Sc$_{2}$RuIn (space group No. 123) (P = 3 GPa) was studied in HSE, where its softest optical mode frequency at q = 0 (negative if unstable) equals 119.0 cm⁻¹.

GaAlP2 (space group C2/m) was studied in r²SCAN, where its softest optical mode frequency at q = 0 (negative if unstable) equals 80.00 cm⁻¹.

Within r²SCAN, Ga$_{2}$AlPAs$_{2}$ (space group No. 119) (P = 2 GPa) is found to have a softest optical mode frequency at q = 0 (negative if unstable) of 82.04 cm⁻¹, an average lattice thermal conductivity at room temperature of 46.93 W/(m·K), a κ$_{L}$ (⊥ c, 300 K) of 52.11 W/(m·K) and an average κ$_{L}$ at room temperature (isotopically pure) of 48.24 W/(m·K).

Within MACE-MPA-0 (machine-learned potential), PbMnF$_{6}$ (space group No. 148) is found to have a softest optical mode frequency at q = 0 (negative if unstable) of 75.87 cm⁻¹.

CsK4CuO2Se (space group P4/mmm) (-1.5% uniaxial strain along [001]) was studied in GGA-PBEsol, where its softest optical mode frequency at q = 0 (negative if unstable) equals 50.63 cm⁻¹.

V$_{5}$Cr (space group No. 123) (at the lattice parameters of Ta$_{5}$Cr) was studied in PET-OMat-S (machine-learned potential), where its softest optical mode frequency at q = 0 (negative if unstable) equals 23.31 cm⁻¹.

Within HSE, Ca$_{2}$MgCo$_{2}$ (space group No. 71) (remark: doubtful: the run may have ended in a false, metastable or unconverged electronic or spin state) is found to have a softest optical mode frequency at q = 0 (negative if unstable) of -356.8 cm⁻¹.

Within PET-MAD-S 1.6+D3(BJ) (machine-learned potential), Sn$_{3}$S$_{4}$Se$_{2}$ (space group No. 12) (-4.5% [010] uniaxial strain, lateral dimensions fixed) is found to have a softest optical mode frequency at q = 0 (negative if unstable) of 50.07 cm⁻¹.

Within r²SCAN, ZrTiPt$_{2}$Si$_{2}$ (space group No. 115) (-3% (001) biaxial strain) is found to have a softest optical mode frequency at q = 0 (negative if unstable) of 105.5 cm⁻¹.

Within PET-OMAD-S (machine-learned potential), K$_{4}$Pt$_{2}$S$_{2}$TeSe (space group No. 8) is found to have a softest optical mode frequency at q = 0 (negative if unstable) of 55.27 cm⁻¹.

Hf2ZrCN (space group R3m) was studied in GGA-PBEsol, where its softest optical mode frequency at q = 0 (negative if unstable) equals 96.74 cm⁻¹.

Fr2Ag3Cl5 (space group C2/m) (on the lattice of Fr2Na3Cl5) was studied in HSE, where its softest optical mode frequency at q = 0 (negative if unstable) equals -46.11 cm⁻¹.

CsRb5Au2Br4 (space group C2/m) (-0.5% biaxial strain in the (001) plane) was studied in GGA-PBEsol, where its softest optical mode frequency at q = 0 (negative if unstable) equals 31.80 cm⁻¹, its relative permittivity ε$_{r}$ (electronic contribution, averaged over directions) equals 2.997 and its n$_{∞}$ (orientational average) equals 1.731.

Within PET-OMAD-S (machine-learned potential), In$_{2}$Ga$_{2}$NSb$_{3}$ (space group No. 156) (at the lattice parameters of In$_{2}$Al$_{2}$NSb$_{3}$) is found to have a softest optical mode frequency at q = 0 (negative if unstable) of 27.08 cm⁻¹.

MgHfNi$_{2}$ (space group No. 225) was studied in r²SCAN, where its softest optical mode frequency at q = 0 (negative if unstable) equals 137.9 cm⁻¹.

Within DFT-LDA, SrCaAuSb (space group No. 216) is found to have a softest optical mode frequency at q = 0 (negative if unstable) of 44.17 cm⁻¹.